Computed values

Ta dopant on the Hf site at the 180° (100) domain wall in orthorhombic Pca2_1 HfO2, DW type: tetragonal pattern conserved with no polar-layer offset, charge: +1, defect position in nonpolar parent cell: (0, 0, 0), DW area per defect: 51 Å², DW motion: O stays in its cation tetrahedron by PBEsol on r2SCAN+rVV10 geometries (remark: not checked against measurements; depends on the cell's width) -> barrier for the same area of wall without the defect 0.321 eV
amorphous SiO2 surface carrying 4.1 × 10¹⁴ OH/cm², band of the Si-O stretch of OH bonded to Si (mixed with the motion of the slab's own bonds; the lower in wavenumber of 2 such; one mode per cell) at the reacting site before the step O-H* + Si2Cl6 → O-Si(SiCl3)Cl2* + HCl (SiCl3 = trichlorosilyl), computational cell 1.5 nm² in area by GGA-PBEsol (remark: not checked against measurements; one small patch, and a learned potential made the glass; less sure, as it couples to atoms that were held) -> infrared intensity (per cell, field normal to the surface) 6.9 km/mol
surface reaction Ir(CH2CHCH2)(CO)2_ads → Ir(CH2CHCH2)(CO)_ads + CO_ads over Ir(211) by optB88-vdW//rev-vdW-DF2 (remark: the same calculation in rev-vdW-DF2 missed its lab check) -> activation barrier from the adsorbed reactant 0.03 eV
the aqueous equilibrium [TaO(OH)3(H2O)2] + C5H2F6O2 ⇌ [Ta(C5HF6O2)(OH)4] + 2 H2O, ligand, in any protonation state: hexafluoroacetylacetonate by ωB97M-V/SMD//B3LYP-D4 with no outer waters (remark: not checked against measurements, and ωB97M-V/SMD's mean absolute error on binding constants is 8.1 log units) -> log10 of the equilibrium constant at 25 °C 9.2, standard Gibbs energy of reaction at 25 °C -52.4 kJ/mol
reaction C2H2* → 2 CH* on Al-terminated θ-CuAl2(001) by rev-vdW-DF2 (remark: the surface itself rearranges) -> C-C distance in the transition state (breaking bond) 2.19 Å, magnitude of the transition state's imaginary frequency (rigid slab) 352 cm-1, net Bader charge on the adsorbate in the transition state -2.98 e, zero-point correction to the forward barrier -0.08 eV
TaCl5 adsorbed on bare CoSi2(111), ending in a Si-Co-Si trilayer, coverage 0.91 per nm², reacted: split into TaCl3 (on Co and Si), Cl (on Si) and Cl (on Co and Si), 2 Ta-Cl bonds opened by r2SCAN+rVV10 (remark: not checked against measurements; other products may be lower) -> reactive adsorption energy from the gas (negative if exothermic) -1.91 eV
non-crystalline Al2O3 with 7.2 surface OH groups per square nanometer, reaction O-H* + RuCp2 → O-Ru(C5H5)* + CpH (RuCp2 = bis(cyclopentadienyl)ruthenium), 1.11 nm² of surface per supercell by r2SCAN+rVV10 (remark: not checked against measurements; one patch of a glass that a learned potential made; the slab has a lower form) -> reaction energy (from the separated reactants to the adsorbed products) 0.58 eV, reaction energy (from the separated reactants to the separated products) 1.57 eV, desorption energy of the gaseous product 0.99 eV
HfCl4 adsorbed on bare GaAs(110), coverage 0.74 per nm², intact by RPBE-D3//r2SCAN+rVV10 (remark: the same calculation in r2SCAN+rVV10 missed its lab check) -> adsorption energy (negative if bound) -0.81 eV
an isolated pair of neutral Mg and Hg atoms, lowest electronic state found, spin-unrestricted by scalar-relativistic r2SCAN -> expectation value of S² (2 Å apart) 0.00, expectation value of S² (2.2 Å apart) 0.00, expectation value of S² (2.4 Å apart) 0.00, expectation value of S² (2.6 Å apart) 0.00, expectation value of S² (2.8 Å apart) 0.00, expectation value of S² (3 Å apart) 0.00
bixbyite indium oxide (Ia-3), chromium dopant on an indium site (Cr_In), C2-symmetric In site, charge +1, 2 unpaired electrons, no free-carrier scattering, 1e20 defects/cm³ by HSE06 (partly with r2SCAN force constants) + T-matrix and Boltzmann transport (remark: the same calculation in r2SCAN missed its lab check on dopants that give free carriers; the defect's scattering is probably a little low; leaves out scattering by the defect's spin or reorientation) -> mean phonon-defect scattering rate (0.5 THz) 0.012 ns⁻¹, mean phonon-defect scattering rate (1 THz) 0.21 ns⁻¹, mean phonon-defect scattering rate (1.5 THz) 1.1 ns⁻¹, mean phonon-defect scattering rate (2 THz) 3.8 ns⁻¹, mean phonon-defect scattering rate (3 THz) 32 ns⁻¹, mean phonon-defect scattering rate (4 THz) 57 ns⁻¹
a free-standing (110) film of 4 cation layers cut from rutile (P42/mnm) GeO2, 2×1 cell, with 2 H2O taken up on each face per 36 Å² cell by PBEsol on r2SCAN+rVV10 geometries (remark: the same calculation in r2SCAN+rVV10 missed its lab check) -> surface energy (mean of both faces, relative to the crystal and free H2O at 0 K) -0.3 J/m², energy change from the bare film (per H2O taken up, negative if favorable) -1.413 eV
reaction MeCpH* → (MeCp)* + H* on Rh(211), MeCpH: 1-methylcyclopentadiene by r2SCAN+rVV10//rev-vdW-DF2 (remark: not checked against measurements; the slab's lower magnetic state isn't used) -> reaction energy (each species adsorbed separately) -0.34 eV
B2H6 adsorbed on Si(100)-(2×1), with one H on each dimer atom, coverage 0.85 per nm², intact by r2SCAN+rVV10 -> deformation energy of the surface 0.00 eV, deformation energy of the adsorbate 0.00 eV, interaction energy of the deformed adsorbate and surface -0.18 eV, nonlocal dispersion term of the adsorption energy -0.15 eV
BF3 on clean W(110), coverage 0.88 × 10¹⁴ cm⁻², molecular state by rev-vdW-DF2 (remark: the same calculation in r2SCAN+rVV10 missed its lab check) -> adsorption energy (negative if bound) -0.64 eV
TiO2:Zr (rutile, 5 Zr_Ti in 8 f.u.), one fully relaxed SQS cell, Imm2, axes of the ideal rutile cell, a ≤ b by GGA-PBEsol (remark: not checked against measurements; the cell is polar, so this may be a frozen ferroelectric's response; undoped rutile TiO2 comes out much too soft; includes local shifts around the defects) -> ionic polarization from formal charges 12.3 μC/cm²
a 5-atom Mo cluster on Mo(110), unreacted with the surface by RPBE (remark: the same calculation in r2SCAN+rVV10 missed its lab check) -> energy of the heaped or upright form less the flat-lying form 1.51 eV